[r²SCAN+D3(BJ)] p-chloranil (C₆Cl₄O₂), at p = 3 GPa: orientationally averaged effective hole mass (harmonic average) = 1.731 mₑ
[GLLB-SC] cotunnite (PbCl₂) (space group Pnma), [010]–[100] shear strain: +1.5%: orientationally averaged effective hole mass (harmonic average) = 1.981 mₑ
[r²SCAN+D3(BJ)] Lu2GeTe (space group I-42d): orientationally averaged effective hole mass (harmonic average) = 0.606 mₑ
[r²SCAN+D4] C6Al2Cl10N2S4 (space group P-1), at 0.5 GPa (remark: doubtful): orientationally averaged effective hole mass (harmonic average) = 2.917 mₑ
[OFR2] Ba₃TiO₅ (space group P4̄3m) (remark: doubtful): orientationally averaged effective hole mass (harmonic average) = 1.131 mₑ
[DFT-PBEsol] rock salt SrO: orientationally averaged effective hole mass (harmonic average) = 0.819 mₑ, G_VRH = 59.71 GPa, E_Hill = 147.9 GPa, second-order elastic constant C11 = 184.7 GPa, second-order elastic constant C12 = 48.95 GPa [observed: shear modulus = 58.7 GPa (300 K, Hill average of single-crystal elastic constants), Young's modulus = 143 GPa (cubic, 293 K, polycrystal average from single-crystal data), C11 = 173 GPa (NaCl type, single crystal, 298 K, adiabatic), C12 = 43.5 GPa (cubic, single crystal, 300 K)]
[DFT-r2SCAN] MgPb₃TeSe₃ (space group Pm): orientationally averaged effective hole mass (harmonic average) = 0.117 mₑ
[DFT-r2SCAN] Pb₃Cd₂S₅ (space group I4/mmm), +0.75% (100) biaxial strain: orientationally averaged effective hole mass (harmonic average) = 0.260 mₑ, E(ε) − E(0) = 0.955 meV per atom, average in-plane stress (σxx + σyy)/2 (tensile > 0) = 0.822 GPa
[DFT (LDA)] PdGeS₂Se (space group C2/m): orientationally averaged effective hole mass (harmonic average) = 1.144 mₑ
[GAM] KIrTe₂ (space group P3̄m1) (remark: doubtful): orientationally averaged effective hole mass (harmonic average) = 0.816 mₑ
[vdW-DF2] LiFeBr₂I₂ (space group C2) (remark: doubtful): orientationally averaged effective hole mass (harmonic average) = 2.293 mₑ
[LDA+SOC] CsVCl₆ (space group C2/m) (remark: doubtful: it relaxed to a cell whose proportions differ from the given one's by over 8%): orientationally averaged effective hole mass (harmonic average) = 1.253 mₑ, relative energy vs. the R3̄m polymorph = -1.98 meV per atom
[DFT-PBEsol] Al₂GeSe (space group I4̄2d): orientationally averaged effective hole mass (harmonic average) = 0.521 mₑ, G_VRH = 30.44 GPa, E_Hill = 78.19 GPa, second-order elastic constant C11 = 85.64 GPa, second-order elastic constant C12 = 49.09 GPa
[DFT-r2SCAN] NaAu3HfTe4 (space group P-43m), +3.6% biaxial strain in the (001) plane, other dimensions held: orientationally averaged effective hole mass (harmonic average) = 0.359 mₑ, E(ε) − E(0) = 19.24 meV per atom, average in-plane stress (σxx + σyy)/2 (tensile > 0) = 2.523 GPa
[DFT-r2SCAN] Ag4SiGeS6 (space group P1) (remark: doubtful): orientationally averaged effective hole mass (harmonic average) = 1.464 mₑ
[v2-sregTM] CO₂ (space group Pa3̄), at p = 1.5 GPa (remark: doubtful): orientationally averaged effective hole mass (harmonic average) = 4.241 mₑ